CsSbSe2 (P21/c, monoclinic), structure from r2SCAN with the rVV10 vdW correction
functional: G₀W₀@PBE
computed Eg (direct): 2.42 eV